According to HISS, AgZnGaTe3 (space group No. 20) has a computed bandgap energy Eg from HISS of 1.73 eV and a computed Eg^dir − Eg (HISS) of 0.00 eV. At the HISS level, HfAsH (space group No. 187) shows a computed bandgap energy Eg from HISS of 0.53 eV and a computed Eg^dir − Eg (HISS) of 0.00 eV. At the HISS level, BaGa2GeS6 (space group No. 1) shows a computed bandgap energy Eg from HISS of 4.28 eV and a computed Eg^dir − Eg (HISS) of 0.13 eV. When BaGa2GeS6 (trigonal, R3) is measured, the band gap is 3.26 eV. According to HISS, MgBe2Se3 (space group No. 9) has a computed bandgap energy Eg from HISS of 3.92 eV and a computed Eg^dir − Eg (HISS) of 0.32 eV.